First-principles data

According to PET-MAD-S 1.6 (machine-learned potential), the hexagonal LaPtIn(10-10) surface (P-62m, hexagonal) (13.4 Å slab) has a surface energy γ of 1.17 J/m^2. At the DFT (r2SCAN) level, In4P3As (R3m) shows a unit-cell edge length a of 4.212 Å and a cell parameter along the c axis of 41.26 Å. At the PET-OMat-S (machine-learned potential) level, CoCu (C2/m) shows a cell volume per atom of 11.3 Å3/atom. At the DFT (PBE) level, the D1a WNi₄(001) surface (5.3 Å slab) shows a work function of 4.77 eV.